At the harmonic transition-state theory on rev-vdW-DF2 level, the reaction Me-amd* → CH3CNCH3* + CH3N* on Al-terminated θ-CuAl2(001) (Me-amd: N,N'-dimethylacetamidinate) (remark: this method missed its lab check on barriers) shows a log₁₀ of the forward rate constant k_f (s⁻¹) at 200 °C of 8.4, a log₁₀ of the forward rate constant k_f (s⁻¹) at 300 °C of 9.1, a log₁₀ of the forward rate constant k_f (s⁻¹) at 400 °C of 9.7 and a log₁₀(k_−1/s⁻¹), reverse step, per site with θ = 1 for each reacting adsorbate, T = 300 °C of 3.0.
According to DFT-r2SCAN, a defect pair of substitutional B on the Si site and substitutional P on the Si site in alpha-quartz silicon dioxide (q = 0) (remark: such values missed their lab check) has a Si 2p XPS binding energy shift from the pristine host (initial-state approximation, one atom 4.7 Å away from the defect center) of 0.37 eV and an O 1s XPS binding energy shift from the pristine host (initial-state approximation, one atom 4.8 Å away from the defect center) of -0.04 eV.
According to harmonic transition-state theory on r²SCAN+rVV10//rev-vdW-DF2, the reaction AlHBr₂(a) → AlHBr(a) + Br(a) on Al-terminated γ-TiAl(110) (remark: the same calculation in rev-vdW-DF2 missed its lab check on barriers; the slab's lower magnetic state isn't used) has a log₁₀ of the forward rate constant k_f (s⁻¹) at 200 °C of 8.5, a log₁₀ of the forward rate constant k_f (s⁻¹) at 300 °C of 9.2, a log₁₀ of the forward rate constant k_f (s⁻¹) at 400 °C of 9.7, a log₁₀(k_−1/s⁻¹), reverse step, per site with θ = 1 for each reacting adsorbate, T = 300 °C of 11.6 and a log₁₀ of the surface reaction probability per collision from the gas phase at 300 °C of 0.0.
At the rev-vdW-DF2 level, the reaction Ni(Me-amd)2* → Ni(Me-amd)* + Me-amd* on Al/Ni-terminated NiAl(110) (Me-amd: N,N'-dimethylacetamidinate) (remark: the saddle has no imaginary mode on a rigid slab) shows a d(Ni–N) at the transition state for the bond being cleaved of 3.11 Å, a total net Bader charge of the adsorbed species in the TS geometry of -2.17 e and a ΔZPE‡ (forward) of -0.01 eV.
At the RPBE//rev-vdW-DF2 level, MoF5 in C2/m (remark: not checked against measurements; has imaginary modes; open d shells are described poorly without a U) shows a Δ_fH at T = 298 K, harmonic, referenced to Mo(s) + F₂(g) at p(F₂) = 1 bar of -2.378 eV per atom.
According to HSE06 ΔSCF on r²SCAN geometries, a defect pair of H at an interstitial site and interstitial O in corundum (aluminium oxide) (charge -1, atom: O with 1 H at 0.99 Å, 3 Al at 1.88 to 1.92 Å and 3 O at 2.08 to 2.32 Å, 1.0 Å from the defect) (remark: such values missed their lab check) has a ΔBE(O 1s) vs. defect-free bulk of -0.11 eV.
At the ωB97X-D3(BJ) level, gaseous SnBr3I⁺ (doublet, cation of: tribromoiodotin) shows a net atomic charge of tin in the Hirshfeld scheme of 0.51 e, a least positive Hirshfeld partial charge among the bromine atoms of 0.04 e, a most positive bromine Hirshfeld atomic charge of 0.09 e, a net atomic charge of iodine in the Hirshfeld scheme of 0.33 e, a Hirshfeld spin density on Sn of 0.01 and a lowest spin population on an individual bromine atom from Hirshfeld analysis of 0.00.
At the HISS level, missing O atom with H added, near the boundary of amorphous HfO₂ on amorphous In₃GaZn₂O₈ (0.1 angstroms inside the HfO₂ (amorphous) from interface 1) (remark: one site in one model; shallow levels aren't counted; the passivant doesn't stay bonded at the defect; includes a wider rearrangement of the stack) shows an only stable charge state within the gap of amorphous In₃GaZn₂O₈ of 3 e.
According to rev-vdW-DF2, the reaction CH3C(CH2)NC(CH3)NCCH3* → CH3CNC(CH3)NC(CH2)CH2* + H* on Ni-terminated δ-Ni2Si(100) (axes b < a < c) has a d(C–H) at the transition state for the bond being cleaved of 1.71 Å, a ν‡ (magnitude of the imaginary frequency, fixed slab) of 679 cm^-1, a total net Bader charge of the adsorbed species in the TS geometry of -0.93 e and a ΔZPE‡ (forward) of -0.19 eV.
At the harmonic transition-state theory on rev-vdW-DF2 level, the reaction HI* + F* → HF* + I* on Ru(0001) precovered with 11.8 O per nm² (A = 1.02 nm²) (remark: this method missed its lab check on clean surfaces' barriers; the barrier may be too low, as DFT didn't follow the whole path; DFT didn't follow the whole path) shows a log₁₀(k_1/s⁻¹), forward step, per site with θ = 1 for each adsorbed reactant, T = 200 °C of 6.4, a log₁₀(k_1/s⁻¹), forward step, per site with θ = 1 for each adsorbed reactant, T = 300 °C of 7.5, a log₁₀(k_1/s⁻¹), forward step, per site with θ = 1 for each adsorbed reactant, T = 400 °C of 8.2 and a log₁₀(k_−1/s⁻¹), reverse step, per site with θ = 1 for each reacting adsorbate, T = 300 °C of -3.5.
At the DFT-r2SCAN level, the (100) 180° domain wall in orthorhombic Pca21 Hf₀.₅Zr₀.₅O₂ (with the tetragonal pattern kept and the polar layers in register, cations ordered in planes that alternate along c, at -2% biaxial strain across the polar axis) (remark: not checked against measurements) shows an areal energy density of the domain wall of 270.9 mJ/m², a DW motion barrier for a uniform one-step displacement of the whole wall, O confined to its cation tetrahedron of 82.1 mJ/m² and a polarization discontinuity across the wall, O retained in its cation tetrahedron of 117.6 μC/cm².
At the DFT-r2SCAN level, an O atom (bonded to 2 In and 2 Zn; 3.53 Å from the defect) at interstitial H (charge +1; as a hydroxyl; nearest metals In at 2.6 Å, Ga at 2.7 Å, Zn at 2.7 Å, Zn at 2.8 Å and Ga at 3.0 Å) in am-InGaZnO₄ (remark: not checked against measurements; a learned potential made the glass; without the cell's charged background, about 0.2 eV higher per unit of positive charge; with the core hole its sign may differ) shows an O 1s XPS binding energy shift (initial-state approximation) referenced to the mean of all O sites in the defect-free film of 0.20 eV and an initial-state ΔBE(O 1s) vs. the same atom without the defect of 0.12 eV.
According to DFT-r2SCAN, interfacial Cl in the Rh(111)/N-TaN(0001) coincidence interface (N-terminated TaN, WC structure type) (Rh-site substitutional solute 0.8 Å off the interface plane, 1 solute per 1.00 nm², 16:13 surface-cell ratio, 13.9° in-plane rotation, TaN under 1.5% and 1.5% strain) (remark: not checked against measurements; an idealized interface, with no sites tried inside the TaN) has an energy change on moving the solute from a substitutional site in bulk Rh to the segregation site of -1.23 eV.
According to r²SCAN+rVV10, a shorted capacitor of tetragonal (P4mm) PbTiO3 (001) between Pd(001) electrodes (16 cation planes thick, ending in TiO2 below and PbO above, fcc Pd strained to fit the film, abrupt single-domain model, polarized toward the top interface, planes counted from the interface that the polarization points away from) (remark: not checked against measurements) has an out-of-plane polar displacement of cations relative to anions in cation layer 1 of 0.31 Å, an out-of-plane polar displacement of cations relative to anions in cation layer 2 of 0.40 Å, an out-of-plane polar displacement of cations relative to anions in cation layer 3 of 0.32 Å, an out-of-plane polar displacement of cations relative to anions in cation layer 4 of 0.42 Å, an out-of-plane polar displacement of cations relative to anions in cation layer 5 of 0.32 Å and an out-of-plane polar displacement of cations relative to anions in cation layer 6 of 0.43 Å.
According to r²SCAN + Boltzmann transport with a constant mean free path, CuBaAs in P6₃/mmc (r2SCAN-relaxed structure) (remark: not checked against measurements; without dispersion, so weakly bound layers or chains may lie too far apart; its Fermi surface is small, so slight doping could change this greatly; it has a gap, or nearly one, in some functional, so may be no metal) has a three-axis average of the transverse orbital MR at a field-mean free path product of 100 T nm of 2.9 %, a three-axis average of the transverse orbital MR at a field-mean free path product of 1000 T nm of 200 %, an orbital Δρ/ρ (B ∥ I, three-axis average, Bℓ = 100 T nm) of 0.091 % and an orbital Δρ/ρ (B ∥ I, three-axis average, Bℓ = 1000 T nm) of 1.7 %.
According to rev-vdW-DF2, the step in which adsorbed CHCHCHCHCCC and adsorbed O react to give adsorbed CCHCHCHCCC and adsorbed OH on Mo(110) (remark: this method missed its lab check) has a barrier height from the separately adsorbed reactants of 1.36 eV.
According to RPBE on r²SCAN geometries, Co at an interstitial site in Ti₂N (dititanium nitride) in P4₂/mnm (remark: not checked against measurements) has a Co defect formation energy (reference: elemental bulk Co) of 2.76 eV.
According to DD-PBE0, H interstitial in amorphous Ga-Zn-O (Ga:Zn = 2:1) (remark: a learned potential made the glass; not checked against measurements; leaves out levels buried in the valence band; some of its traps are shallow in r2SCAN, and may ionise in a larger cell) has a standard deviation over sites of the filled Kohn-Sham defect level (charge -1, as a hydroxyl beside two trapped electrons) of 0.50 eV.
At the r²SCAN + a Boltzmann size-effect model level, Al₃Os₂ in I4/mmm (single-crystalline, (111) top surface, I ∥ [11̄0], specularity parameter p = 0 at all surfaces) (remark: not checked against measurements; its bulk resistivity comes from a calculation that missed its lab check) shows a resistivity of a 5 nm wide square wire at 295 K of 32.8 μΩ-cm, a resistivity of a 10 nm wide square wire at 295 K of 21.4 μΩ-cm and a resistivity of a 20 nm wide square wire at 295 K of 15.6 μΩ-cm.
At the LAK on r²SCAN geometries level, monoclinic β-Ga₂O₃ (C2/m) with 4.17% of the Ga atoms replaced by Ce (1.6×10²¹ cm⁻³) (neutral dopant in a periodic supercell, site coordinated by 6 O, undoped r2SCAN lattice parameters, C_s site symmetry, without SOC) (remark: not checked against measurements; dopant states pin the Fermi level, so the carrier count is an estimate) shows a band velocity relative to the undoped band's (corrected for the array's band folding, conduction band, at the level that 0.5 electrons per dopant would reach) of 0.99, a spectral weight kept by the unfolded band (conduction band, at the level that 0.5 electrons per dopant would reach) of 91 %, a share of the band on Ce (conduction band, at the level that 0.5 electrons per dopant would reach) of 1.7 % and a share of the band on the replaced atom before doping (conduction band, at the level that 0.5 electrons per dopant would reach) of 2.2 %.
At the ωB97M-V//ωB97X-D3(BJ) level, the gas-phase addition pathway from RuO₄ + NH₃ to RuO₃(NH₂)(OH) (remark: not checked against measurements; a species has a lower, rearranged form) shows an enthalpy change from reactants to products at 298 K of 95.9 kJ mol⁻¹, a ΔG_rxn (100 °C, 1 bar) of 142.5 kJ mol⁻¹, a ΔG_rxn (200 °C, 1 bar) of 154.9 kJ mol⁻¹, a ΔG_rxn (300 °C, 1 bar) of 167.0 kJ mol⁻¹ and a ΔG_rxn (400 °C, 1 bar) of 178.9 kJ mol⁻¹.
According to r²SCAN+rVV10, polar orthorhombic (Pca21) HfO2 with Y on 6.25% of the cation sites, Sc on 6.25% of the cation sites and compensating vacancies on 3.12% of the O sites (stress-free, one quasi-random Hf28Y2Sc2O62 cell, uniform polarization reversal with the polar and spacer layers swapping roles) has an average anion displacement relative to the cations of 0.501 Å and a path-averaged effective charge of an anion of -1.95 e.
According to DFT-HSE06, substitutional La on the Hf site in monoclinic hafnium dioxide (remark: not checked against measurements) has a highest stable defect charge state of 1 e and a lowest stable net charge of -1 e.
At the DFT-PBEsol level, a kink in the [011]-oriented step on the (100) surface of Cu (copper) in Fm3̄m (vicinal model: unreconstructed (29 5̄ 3), interkink distance = 10.1 Å, terrace width = 9.1 Å, Cu site average for coordination 7 within 3.03 Å) shows a z − z_bulk (z along the outward normal of the vicinal surface) of -0.12 Å, an average change from bulk in the lengths of bonds to neighboring atoms of -1.9 % and a centroid of the occupied d-projected DOS with respect to E_F of -2.40 eV.
According to scalar-relativistic r²SCAN, an isolated neutral Zr–Pd atom pair (lowest electronic state found, unrestricted calculation) has a ⟨S²⟩ value at R = 0.3 Å of 2.01, a ⟨S²⟩ value at R = 0.35 Å of 2.01, a ⟨S²⟩ value at R = 0.4 Å of 0.76, a ⟨S²⟩ value at R = 0.45 Å of 1.00, a ⟨S²⟩ value at R = 0.5 Å of 6.01 and a ⟨S²⟩ value at R = 0.6 Å of 6.01.
According to optB88-vdW//rev-vdW-DF2, CH₂CH(ads) → C₂H₂(ads) + H(ads) on the W(110) surface (remark: the same calculation in rev-vdW-DF2 missed its lab check) has an E_a from the adsorbed reactant of 0.13 eV.
According to optB86b-vdW on r²SCAN geometries, Mo diffusion by exchange with a vacancy in TiRu in Pm3̄m (substitutional on the Ru site, paired with V_Ru) (remark: not checked against measurements) has a binding energy of the solute–vacancy pair (positive values mean binding) of -0.04 eV.
At the DFT-r2SCAN level, polar orthorhombic (Pca21) ZrO2 with Tm on 18.8% of the cation sites and compensating vacancies on 4.69% of the O sites (stress-free, one quasi-random Zr26Tm6O61 cell) (remark: not checked against measurements; the polar phase is strongly distorted) shows a mean optical dielectric constant of 4.79.
At the DFT-r2SCAN level, interstitial O in amorphous In-Ga-Zn oxide (In:Ga:Zn = 5:1:6) (charge -2, as an oxide ion, with O bonded to Zn at 1.93 Å, In at 2.09 Å, In at 2.18 Å) (remark: a learned potential made the glass) shows a highest defect-mode frequency in the harmonic, fixed-host approximation of 512 cm^-1 and a Bader charge of that O of -1.28 e.
At the DFT-HSE06 level, La on Mo's site in free-standing monolayer 2H-MoS2 (remark: the spin is unsure; such sites, shapes and spins missed their lab check) shows a total spin magnetization for charge state +1 of 2 μB.
According to PBE0-D3(BJ), the gas-phase reaction Ru(iPr-amd)3 → Ru(iPr-amd)2 + iPr-amd (iPr-amd: N,N'-diisopropylacetamidinato) (remark: not checked against measurements) has a bond dissociation enthalpy at 298 K of 289.8 kJ mol⁻¹ and a ΔS(298 K, 1 bar) for the reaction of 253 J/(mol K).
At the ωB97M-V//ωB97X-D3(BJ) level, gaseous IrH(PF3)3 (name: hydridotris(trifluorophosphine)iridium) shows an energy change on structural relaxation of the cation after vertical ionization of -0.67 eV and a ΔE_relax (anion, neutral geometry → anion geometry) of -0.84 eV.